Simulation summary

formula & symmetry & case & method & result \\
\hline
RbScHBP₂O₉ & P1̄ & - & r2SCAN meta-GGA & average Bader charge of Rb 0.90 e; average Bader charge of Sc 2.22 e; average Bader charge of H 0.61 e; average Bader charge of B 2.46 e; average Bader charge of P 3.90 e; average Bader charge of O -1.55 e \\
NbNi4As2 & P42/mnm & - & r2SCAN meta-GGA & 4d-projected local density of states at the Fermi level per eV per niobium atom 1.31; 3d-projected local density of states at the Fermi level per eV per nickel atom 0.82; 4s-projected local density of states at the Fermi level per eV per arsenic atom 0.040; 4p-projected local density of states at the Fermi level per eV per arsenic atom 0.17 \\
HfCoIn & Cmcm & - & r2SCAN meta-GGA & 5p orbital population per In atom (occupied states) 2.2; centre of gravity of the occupied In 5p states with respect to the Fermi energy -3.36 eV \\
K₂UW₂O₁₀ & Pnma & - & r2SCAN meta-GGA & E_form -2.65 eV/atom \\
RbCuHgSe₂ & P2/c & - & r2SCAN+rVV10 & shortest Cu–Se distance 2.26 Å; shortest Hg–Se distance 2.65 Å; shortest Rb–Se distance 3.45 Å \\
SrPtSi₂ & Cmcm & - & r2SCAN meta-GGA & 5d orbital population per Pt atom (occupied states) 9.0; centre of gravity of the occupied Pt 5d states with respect to the Fermi energy -4.38 eV; 3p orbital population per Si atom (occupied states) 3.1; centre of gravity of the occupied Si 3p states with respect to the Fermi energy -3.36 eV \\
K₃GaS₃ & C2/m & - & r2SCAN+rVV10 shifted to the HSE06 gap & refractive index n for 589 nm light polarised at 35° to the c axis 1.91; refractive index along the b axis at 589 nm 1.97; n(589 nm) at 47° from the a axis 1.98 \\
La₄SiSbN & Cmcm & - & r2SCAN+rVV10 & elastic constant C11 113 GPa; elastic constant C12 55.1 GPa; elastic constant C13 31.8 GPa; elastic constant C22 95.8 GPa; elastic constant C23 49.5 GPa; elastic constant C33 116 GPa \\
Mg6Pd5Au & Cmmm & - & r2SCAN meta-GGA & mean atomic volume 16.0 A^3/atom \\
Ta3NbPt & P21/m & - & r2SCAN meta-GGA & ⟨V_Bader⟩(Ta) 16.5 Å^3; ⟨V_Bader⟩(Nb) 16.3 Å^3; ⟨V_Bader⟩(Pt) 21.1 Å^3 \\
TaNiAu & Imm2 & - & r2SCAN meta-GGA & E_form -0.16 eV/atom \\
Rb₂Cr₂UO₁₀ & P1̄ & - & r2SCAN meta-GGA & E_form -2.38 eV/atom \\
LiBH4 & Ama2 & - & HSE06 hybrid DFT & theoretical band gap 6.75 eV \\
RaHgAs₂O₇ & P1̄ & - & r2SCAN meta-GGA & 5d orbital population per Hg atom (occupied states) 9.9; centroid of the occupied Hg 5d PDOS (E_VBM = 0) -4.79 eV; 4s orbital population per As atom (occupied states) 0.5; centroid of the occupied As 4s PDOS (E_VBM = 0) -8.82 eV; 4p orbital population per As atom (occupied states) 1.2; centroid of the occupied As 4p PDOS (E_VBM = 0) -4.91 eV \\
ZrPd₂P₂ & P3̄m1 & - & r2SCAN meta-GGA & interband ε_2 averaged over 800–2500 nm 12 \\
PbMgCdF₆ & P3̄1c & - & r2SCAN meta-GGA & density of states effective mass for electrons 0.68 m_e; electron effective density of states (Nc) at 300 K 1.4e+19 cm^-3; spacing of the two lowest CBs 0.76 eV; hole effective mass 1.4 m_e; density of states effective mass of holes 2.2 m_e; effective DOS N_v (T = 300 K) 8e+19 cm^-3 \\
RbGe₃As₃ & Pnma & - & r2SCAN+rVV10 & hole effective mass along c 0.60 m_e; hole mass along the b-axis 0.68 m_e; hole effective mass along the a axis 2.0 m_e \\
CaNi₄In & F4̄3m & - & r2SCAN meta-GGA & elastic constant C11 188 GPa; elastic constant C12 95.3 GPa; elastic constant C44 63.8 GPa \\
Tl₂HgPdCl₆ & C2/m & - & r2SCAN+rVV10 & average Bader charge of Tl 0.78 e; average Bader charge of Hg 0.87 e; average Bader charge of Pd 0.71 e; average Bader charge of Cl -0.52 e \\
LaNpO₅ & C2/c & - & r2SCAN shifted to the HSE06 gap & optical absorption edge at 1 μm⁻¹ (direct transitions only) 3.31 eV; theoretical E_onset − E_g 0.25 eV; optical absorption edge at 10 μm⁻¹ (direct transitions only) 3.97 eV; α_direct at λ = 589 nm 0.00 per μm; ideal solar cell efficiency η (thickness L = 0.5 μm, direct absorption) 2.2 % \\
LaIr₃Pd₂ & P6/mmm & - & r2SCAN meta-GGA & 4d orbital population per Pd atom (occupied states) 9.1; centre of gravity of the occupied Pd 4d states with respect to the Fermi energy -3.40 eV \\
GdNiB₅O₁₀ & P2₁/c & Gd-155 Moessbauer spectrometry & r2SCAN meta-GGA & Gd Mössbauer isomer shift with respect to a source in SmPd₃ 0.61 mm/s; Mössbauer quadrupole coupling of gadolinium -11.19 mm/s; gadolinium electric field gradient (V_zz) -25.4 ×10²¹ V/m²; electric field gradient asymmetry η at the gadolinium nucleus 0.46 \\
Ag₁₄AuIn & Amm2 & - & r2SCAN meta-GGA & product of resistivity and electron mean free path along the least favourable axis 12.1 ×10⁻¹⁶ Ω m² \\
CaMgPd2Ge2 & P-3m1 & - & r2SCAN meta-GGA & unscreened Drude plasma frequency ħω_p 5.58 eV; lowest bare plasma energy over all polarisations 2.88 eV; lowest bulk plasmon energy 14.69 eV; plasmonic figure of merit −ε′/ε″ at 633 nm 0.68; solar absorptance α_s (opaque) 37 %; daylight transmission at 10 nm thickness 48 % \\